* SrZnSi [P-6m2, No. 187]: SCAN+rVV10 heat of formation -0.5 eV per atom